| crystal | symmetry | case | method | remark | result |
|---|---|---|---|---|---|
| hafnium | P6₃/mmc, No. 194 | O bound to a monovacancy, equilibrated vacancies, P_H₂O = P_H₂ = 1 bar, provided no compound phase forms | DFT-r2SCAN | not checked against measurements; a site further from the vacancy may bind it more; beyond the dilute limit, so only a formal value | log₁₀ solubility of O (O/host atomic ratio) at 100 °C 15.3; log₁₀ solubility of O (O/host atomic ratio) at 400 °C 7.9; log₁₀ solubility of O (O/host atomic ratio) at 800 °C 4.7 |
| interstitial O at the Σ5 (210)[001] symmetric tilt grain boundary in L12 Al3Sc | - | one solute atom per 1.12 nm² | DFT-PBEsol | not checked against measurements | Rice-Wang ΔW_sep per solute, no solute migration to a better surface site after cleavage (< 0 embrittling) 0.23 eV |
| bare Ru(0001) | - | surface Ru atom (bonded to 9 Ru, and to N of the adsorbate; 0.1 Å above the adsorbate-free surface's top heavy atom; one of 2 alike) beside reacted SiH(NMe2)3 (split into C6H18N3Si (on Ru) and H (on Ru)), coverage 0.99 per nm² | PBEsol ΔSCF on r2SCAN+rVV10 geometries | its lab check passed, but had no case like this; other products may be lower | Fermi-referenced Ru 3d5/2 XPS binding energy calibrated to a single measured peak 279.87 eV; Ru 3d5/2 core-level shift with respect to the substrate line -0.12 eV |
| SiH2(NEt2)2 adsorbed on dried amorphous SiO2, with strained, exposed Si and 1.4 free OH per nm² | - | coverage 0.69 per nm², intact | r2SCAN+rVV10 | one small patch, and a learned potential made the glass; the surface is metastable, as it has a lower form; at best metastable, as a reacted form is lower in r2SCAN+rVV10 | adsorption-induced deformation energy of the surface 1.31 eV; deformation energy of the adsorbate 0.57 eV; interaction energy between the deformed adsorbate and the deformed surface -3.68 eV; nonlocal dispersion contribution to the adsorption energy -0.65 eV |
| regular Si atom (as a self-trapping site) near the interface of monoclinic HfO2(001) on amorphous SiO2 | - | 0.6 Å into the amorphous SiO2 from interface 1, at a site bonded to 4 O, Fermi level at the VBM of monoclinic HfO2 | DFT-r2SCAN | one site in one model; the carrier is trapped on other atoms nearby; not checked against measurements | formation energy referenced to the neutral as-built site, charge state +2 -0.70 eV; formation energy referenced to the neutral as-built site, charge state +1 -0.37 eV; formation energy referenced to the neutral as-built site, charge state -1 4.84 eV |
| free-standing monolayer 1H-MoS₂ with a 21.8°, Mo-Mo-bonded 5-7 tilt boundary and one adsorbed Ir atom | - | - | rev-vdW-DF2 on r2SCAN+rVV10 geometries | the same calculation in r2SCAN+rVV10 missed its lab check | binding energy at the most stable site, relative to the free atom (positive = bound) 6.50 eV; saddle-point energy for passing through, measured from the free-atom limit -5.41 eV; ΔE at the most stable site, relative to an adatom on the defect-free sheet -3.05 eV; transition-state energy of through-layer migration, adatom on the pristine layer as reference -1.95 eV |
| reaction Si(OH)₃-OAl(OH)₂(H₂O) + H2O (aqueous Si–O cleavage, Al silicate cluster model) | - | associative mechanism, in pure water, 3 extra water molecules treated explicitly | B3LYP-D4/C-PCM | this method missed its lab check; the metal has fewer neighbors than in many solids, so may react far more easily than its film; the metal may hold too few waters; forms with a further bridge, which can be much lower, were left out | Gibbs free energy rise ΔG (25 °C, between the two barrier-defining points of ωB97M-V) 100.7 kJ mol⁻¹ |
| NO(ads) layer on hex-MoSi₂(101̄1) (Si-term.) | - | cell cross-section 1.07 nm^2 | rev-vdW-DF2 | not checked against measurements; the surface itself rearranges | coverage-averaged adsorption energy at 8.4/nm², per adsorbate, negative when stable -1.90 eV |
| c-boron nitride | - | As replacing B, uncharged defects, concentration 1×10^20 cm^-3 | PBEsol (partly with r2SCAN force constants) + T-matrix and Boltzmann transport | the same calculation in r2SCAN missed its lab check; from a small supercell, whose images affect the defect strongly | loss of lattice thermal conductivity (LTC) at room temperature 69 %; extra thermal resistivity at room temperature 2.6 m K/kW |
| beta-silicon nitride | - | Li interstitial, [defect] = 1×10²⁰ cm⁻³, q = +1, ignoring scattering from mobile carriers | PBEsol (partly with r2SCAN force constants) + T-matrix and Boltzmann transport | the same calculation in r2SCAN missed its lab check on dopants that give free carriers; the defect's scattering is probably a little low; this method makes the pure crystal's conductivity far too high; rough, as an atom is too loosely held to be harmonic | mean defect-induced phonon scattering rate at 2 THz 0.16 ns⁻¹; mean defect-induced phonon scattering rate at 3 THz 61 ns⁻¹; mean defect-induced phonon scattering rate at 4 THz 2.9 ns⁻¹; mean defect-induced phonon scattering rate at 6 THz 8.5 ns⁻¹; mean defect-induced phonon scattering rate at 8 THz 44 ns⁻¹; mean defect-induced phonon scattering rate at 12 THz 10 ns⁻¹ |
| substrate-free film of 5 cation planes cleaved parallel to (111) from a rhombohedral HfO₂ crystal (R3) | - | indexed on a 5.1 × 5.1 × 5.1 Å cell, with 1 × (OH⁻ added on the positive face and H⁺ added on the negative face) per 44 Å² cell, faces named by its polarization as cut | r2SCAN+rVV10 | not checked against measurements; the film left that phase as it relaxed, and what it became depends on the search | d_1,2 (cation layers numbered from the P+ surface) 2.968 Å; d_2,3 (cation layers numbered from the P+ surface) 2.955 Å; d_3,4 (cation layers numbered from the P+ surface) 2.965 Å; d_4,5 (cation layers numbered from the P+ surface) 2.952 Å |
| adsorbate-free Mo (110) facet | - | surface Mo atom (bonded to 10 Mo, and to C and Ga of the adsorbate; 0.1 Å above the adsorbate-free surface's top heavy atom; one of 3 alike) beside intact adsorbed GaMe3, coverage 0.89 × 10¹⁴ cm⁻² | r2SCAN ΔSCF on r2SCAN+rVV10 geometries | its lab check passed, but had no case like this; at best metastable, as a reacted form is lower | Fermi-referenced Mo 3d5/2 XPS binding energy calibrated to a single measured peak 227.77 eV; Mo 3d5/2 core-level shift with respect to the substrate line -0.12 eV; Mo 3d5/2 initial-state shift vs. the substrate line 0.02 eV; final-state term of ΔEB(Mo 3d5/2) relative to the substrate peak -0.14 eV |
| W_Si defect 0.6 Å beneath the Ni-terminated (100) surface of δ-Ni₂Si | - | indexed with b < a < c | RPBE on rescaled rev-vdW-DF2 geometries | the same calculation in rev-vdW-DF2 missed its lab check on pure metals; the clean slab may be magnetic | W_Si defect formation energy with chemical potentials from solid W and solid Si 2.58 eV |
| TiBr4 adsorbed on Si/Ti-terminated C54-TiSi2(131) (axes a < b < c) | - | - | optB88-vdW//rev-vdW-DF2 | the same calculation in rev-vdW-DF2 missed its lab check; some starts fell apart, so it may be short-lived | adsorption energy (negative values indicate binding) -3.51 eV; formation energy (reference species: Ti(s), HBr(g), H₂(g)) -8.67 eV |
| c-silicon | - | Te-vacancy pair (Te_{Si}–V_{Si}), charge +1, spin 1/2, about Cs symmetry, nucleus: Si with 4 Si at 2.35 to 2.36 Å, 3.83 Å from the atom with the most spin, mean of 2 alike | PBEsol on HSE06 geometries | the isotropic part lacks core polarization | A_iso(²⁹Si) -23.6 MHz; ²⁹Si anisotropic hyperfine parameter b (with A∥ = a + 2b) -4.44 MHz |
| adsorbate-free Cu (111) facet | - | C atom (in C2H5Zn; bonded to 3 H and C) of reacted ZnEt2 (split into C2H5Zn (on Cu) and C2H5 (on Cu)), coverage 0.67 × 10¹⁴ cm⁻² | PBEsol ΔSCF on r2SCAN+rVV10 geometries | its lab check passed, but had no case like this; other products may be lower | Fermi-referenced C 1s XPS binding energy calibrated to a single measured peak 284.31 eV |